Calculations on the band of the antisymmetric Si-C stretch of CH3 bonded to Si (mixed with the motion of the slab's own bonds; rock of CH3 bonded to Si; 2 modes per cell) at the reacting site before the step O-SiMe3* + HfCl4 → O-HfCl3* + SiMe3Cl (earlier: SiMe3(NMe2) binds at O-H and loses NMe2 as HNMe2) on α-cristobalite SiO2(101) with a single-silanol density of 4.9 nm⁻² (1.6 nm² cell) with PBEsol (remark: not checked against measurements; less sure, as it couples to atoms that were held) yield an absolute IR intensity A per cell (E-field perpendicular to the surface) of 0.1 km/mol.
With PBEsol, we obtain for the band of the Si-H stretch of SiH bonded to three Si (2 modes per cell) at the reacting site before the step O-H* + O-MoO2Cl* → (O)2MoO2* + HCl (earlier: MoO2Cl2 binds at O-H and loses Cl as HCl) on Si(100)-(2×1), with one OH and one H on each dimer, and every OH on the same side of the row (1.2 nm² cell) (remark: not checked against measurements; another conformer than in r2SCAN+rVV10) an absolute IR intensity A per cell (E-field perpendicular to the surface) of 11 km/mol.
Calculations on the band of the antisymmetric C-H stretch of CH3 bonded to In (4 modes per cell) at the reacting site after the step InMe3 → InMe2* + Me* on Ru(0001), with a quarter layer of O in hcp hollows (2×2) (1.0 nm² cell) with r²SCAN+rVV10 (remark: not checked against measurements; the product may have lower forms) yield an absolute IR intensity A per cell (E-field perpendicular to the surface) of 7.9 km/mol.